Simulation summary

Within r²SCAN+rVV10, NaLiTlBr3 (P21/m) is found to have a theoretical electronic band gap of 4.03 eV.
YNaGe2Br8 (P-1, no. 2) was studied in r²SCAN+rVV10, where its mean Bader charge on sodium atoms equals 0.87 e, its mean Bader charge on yttrium atoms equals 2.09 e, its mean Bader charge on germanium atoms equals 1.04 e and its mean Bader charge on bromine atoms equals -0.63 e.
Within r²SCAN+rVV10, C30H36N2O2 (P-1) is found to have an effective mass of holes in the b direction of 2.9 m0 and a mh at 2° to [100] of 4.2 m0.
CuPd4Sb2 (P4/mmm, no. 123) was studied in DFT-r2SCAN, where its imaginary part of the interband dielectric function at 3 eV equals 8.0 and its imaginary part of the interband dielectric function at 5 eV equals 7.4.
Mo2CuSbO8 (C2/c, no. 15) was studied in DFT-r2SCAN, where its ∂Eg/∂p equals 23.5 meV/GPa, its theoretical band gap volume deformation potential equals -1.71 eV, its theoretical rate of change of the minimum vertical gap with the natural logarithm of volume equals -1.54 eV and its hydrostatic bulk modulus equals 72.8 GPa.
NaMgAlH6 (P42nm) was studied in DFT-r2SCAN, where its CBM effective mass equals 0.41 m0.
ZnIr2Rh (C2/m, no. 12) was studied in DFT-r2SCAN, where its imaginary part of the interband dielectric function at 0.5 eV equals 127, its imaginary part of the interband dielectric function at 0.75 eV equals 92, its imaginary part of the interband dielectric function at 1 eV equals 65, its imaginary part of the interband dielectric function at 1.25 eV equals 58, its imaginary part of the interband dielectric function at 1.5 eV equals 50 and its imaginary part of the interband dielectric function at 2 eV equals 29.
Within DFT-r2SCAN, VTiCrTe4 (Cm, no. 8) is found to have a ΔHf of -0.64 eV per atom.
Ru6TaY5 (Immm, no. 71) was studied in DFT-r2SCAN, where its average atomic basin volume of yttrium from Bader analysis equals 14.1 Å^3, its average atomic basin volume of tantalum from Bader analysis equals 15.1 Å^3 and its average atomic basin volume of ruthenium from Bader analysis equals 23.3 Å^3.
Within DFT-r2SCAN, LiTmSn (P63mc) is found to have a ħω_p of 1.94 eV, a vF,rms of 4.23 ×10⁵ m/s, a ρ·λ of 59.0 ×10⁻¹⁶ Ω m², a minimum plasma frequency of 1.72 eV, a plasma frequency along the direction where it is highest of 2.04 eV and a ρ × λ (best axis) of 55.8 ×10⁻¹⁶ Ω m².
Within DFT-HSE06, Cr3Na5F14 (P21/c, no. 14) is found to have a theoretical electronic band gap of 5.11 eV.
InCoYLa2 (P4/mmm, no. 123) was studied in DFT-r2SCAN, where its interband ε2 averaged over 800–2500 nm equals 38.
Within r²SCAN+rVV10, KScGeBr6 (P-31c) is found to have a mean Bader charge on potassium atoms of 0.86 e, a mean Bader charge on scandium atoms of 1.92 e, a mean Bader charge on germanium atoms of 1.04 e and a mean Bader charge on bromine atoms of -0.64 e.
Within DFT-HSE06, C10H8N2O4S (P-1) is found to have a theoretical direct band gap of 2.95 eV and a theoretical E_gap with SO coupling of 2.86 eV.
Within DFT-r2SCAN, La2NiSi3 (P6/mmm) is found to have a La 5d projected DOS at the Fermi level (states/eV per La atom) of 0.79, a La 4f projected DOS at the Fermi level (states/eV per La atom) of 0.078, a Ni 3d projected DOS at the Fermi level (states/eV per Ni atom) of 0.50 and a Si 3p projected DOS at the Fermi level (states/eV per Si atom) of 0.26.
Within DFT-r2SCAN, In3Zn4AgBa2 (P-4m2, no. 115) is found to have a Ba 5d projected DOS at the Fermi level (states/eV per Ba atom) of 0.60, an Ag 4d projected DOS at the Fermi level (states/eV per Ag atom) of 0.035, a Zn 3d projected DOS at the Fermi level (states/eV per Zn atom) of 0.008, an In 5s projected DOS at the Fermi level (states/eV per In atom) of 0.034 and an In 5p projected DOS at the Fermi level (states/eV per In atom) of 0.59.
InAuNi4 (F-43m, no. 216) was studied in DFT-r2SCAN, where its reflectance at 450 nm equals 52 %, its reflectance at 550 nm equals 63 %, its reflectance at 633 nm equals 65 % and its reflectance at 650 nm equals 65 %.
Within r²SCAN+rVV10, BiSnPt2Sr (P21/m, no. 11) is found to have a reflectance at 450 nm of 43 %, a reflectance at 550 nm of 55 %, a reflectance at 633 nm of 60 % and a reflectance at 650 nm of 60 %.
Within DFT-HSE06, BaNd2Mn2O7 (I4/mmm) (remark: 4f moments left out) is found to have a largest unsigned sphere-projected magnetic moment among manganese sites of 3.47 Bohr magnetons.
Within DFT-r2SCAN, Cu4Ti3Ge4 (Immm, no. 71) is found to have a n(Ti 3d) per atom summed over filled states of 3.0, a barycentre of the filled part of the Ti 3d band referenced to the Fermi energy of -1.89 eV, a n(Cu 3d) per atom summed over filled states of 9.7, a barycentre of the filled part of the Cu 3d band referenced to the Fermi energy of -4.08 eV, a n(Ge 4s) per atom summed over filled states of 1.4 and a barycentre of the filled part of the Ge 4s band referenced to the Fermi energy of -9.77 eV.
BiAgBaTe3 (P21/m, no. 11) was studied in r²SCAN+rVV10 shifted to the HSE06 gap, where its static refractive index n(0) equals 3.31, its electronic dielectric constant equals 11.0, its refractive index n (λ = 589 nm) equals 4.33, its Δn (long-wavelength limit) equals 0.172, its birefringence at a wavelength of 589 nm equals 0.547 and its E_onset (direct absorption, α = 1/μm) equals 1.91 eV.
GaNiIr2 (Fm-3m, no. 225) was studied in DFT-r2SCAN, where its absolute local spin moment on Ir including SOC equals 0.44 Bohr magnetons, its absolute local spin moment on Ni including SOC equals 1.08 Bohr magnetons and its total spin moment (SOC included) equals 1.92 μB per formula unit.
Within DFT-r2SCAN, RhNi4La2Ge3 (P-4m2, no. 115) is found to have a mean Bader charge on lanthanum atoms of 1.54 e, a mean Bader charge on nickel atoms of -0.34 e, a mean Bader charge on rhodium atoms of -0.61 e and a mean Bader charge on germanium atoms of -0.37 e.
Within r²SCAN+rVV10, C9H7BrN2O (P21/c, no. 14) is found to have a ΔHf of -0.04 eV per atom.